Computed values

We ran HSE06 (partly with r2SCAN force constants) + T-matrix and Boltzmann transport on Au on Ge's site in zinc-blende GeSi in F-43m (ordered model, charge +1, no free-carrier scattering, 1e20 defects/cm³) (remark: the same calculation in r2SCAN missed its lab check on dopants that give free carriers; rough, as its electronic state depends on the k-points; the real, disordered material conducts heat much less well; rough, as an atom is too loosely held to be harmonic; the force constants are rough) and found that its mode-averaged phonon scattering rate at 0.5 THz due solely to defect-induced mass disorder is 0.029 ns⁻¹, its mode-averaged phonon scattering rate at 1 THz due solely to defect-induced mass disorder is 0.63 ns⁻¹, its mode-averaged phonon scattering rate at 1.5 THz due solely to defect-induced mass disorder is 6.0 ns⁻¹, its mode-averaged phonon scattering rate at 2 THz due solely to defect-induced mass disorder is 79 ns⁻¹, its mode-averaged phonon scattering rate at 3 THz due solely to defect-induced mass disorder is 56 ns⁻¹ and its mode-averaged phonon scattering rate at 4 THz due solely to defect-induced mass disorder is 38 ns⁻¹. When Nb on Si's site at the C core of the Lomer edge dislocation in SiC in F-43m (Burgers vector 1/2⟨110⟩, line along ⟨110⟩, glide plane (001), core structure: 5/7 ring, one defect per 12.3 Å of line) is calculated with HSE06 on r2SCAN geometries (remark: the same calculation in r2SCAN missed its lab check in Si; the crystal between the cell's cores is strongly sheared), the binding energy to the dislocation in charge state +1 (positive = attractive) is 1.33 eV.